Computed values

Calculations on Sr2PdZn3Ge4 (strontium palladium zinc germanide) (P-4m2) with r2SCAN yield a spectral width of the indefinite-permittivity range of 0.00 eV and a mean imaginary part of the interband dielectric function from 800 to 2500 nm of 35.

With r2SCAN+rVV10, we obtain for Mn2PdTe4 (manganese palladium telluride) (Fd-3m) a nearest-neighbour Pd–Te distance of 2.60 Å and a nearest-neighbour Mn–Te distance of 2.73 Å.